Calculated properties

Boltzmann equation in PET-OMat, on a structure that the potential relaxed and DFT didn't run on Mn₃PbBa₃O₁₀ (space group #36), temperature: 300 finished: share of the lattice thermal conductivity that is tunnelling between modes at 300 K by the Boltzmann equation in a learned potential = 37.37 %, share of the heat-carrying phonons' scattering that is by four-phonon collisions at 300 K by the Boltzmann equation in a learned potential = 13.2 %, free path beyond which half of the heat is carried at 300 K by the Boltzmann equation in a learned potential = 4.9 nm, lattice thermal conductivity along a at 300 K by the Boltzmann equation in a learned potential = 1.29 W/(m K), lattice thermal conductivity along b at 300 K by the Boltzmann equation in a learned potential = 0.65 W/(m K), lattice thermal conductivity along c at 300 K by the Boltzmann equation in a learned potential = 1.16 W/(m K)